compound & symmetry & method & result \\
\hline
C9H13N3OSSn & P21 & r2SCAN with spin–orbit coupling & spin splitting of the valence band 0.00 meV; SOC-induced conduction-band spin splitting 0.00 meV \\
Na3LiCe2O6 & C2/m & r2SCAN with spin–orbit coupling & spin splitting of the valence band 0.00 meV; valence-band spin-splitting coefficient α 0.00 eV Å; SOC-induced conduction-band spin splitting 0.00 meV; CB spin-splitting coefficient α 0.00 eV Å \\